Calculated properties

Within GGA-PBE, Y2ScAl2In3N8 (Cmm2) (remark: doubtful: the gap is so narrow that the bands may be inverted) is found to have an electron effective mass of 0.06 m_e.

Within GGA-PBEsol, MgZnCd2O4 (Amm2) is found to have an electron effective mass of 0.10 m_e.

Within PBEsol+D3(BJ), an ultrathin sheet of monoclinic Sb$_{2}$OTe$_{2}$ (C2/m) (2 layers) is found to have an electron effective mass of 1.10 m_e.

monoclinic WMo$_{3}$S$_{8}$ (Cm) was studied in DFT-LDA, where its electron effective mass equals 0.72 m_e.

An ultrathin sheet of CdI2-type magnesium iodide (3 layers) was studied in PW91 (remark: doubtful: the result may have an error that comes from the set-up or the analysis), where its electron effective mass equals 0.41 m_e.

Sc4InB2N7 (Cm) was studied in GGA-PBE, where its electron effective mass equals 0.65 m_e.

Within DFT-LDA, monoclinic Ca$_{2}$MgCdSi$_{4}$O$_{12}$ (C2) is found to have an electron effective mass of 0.44 m_e.

Within rSCAN, orthorhombic MgGeCS (Pmm2) is found to have an electron effective mass of 0.38 m_e.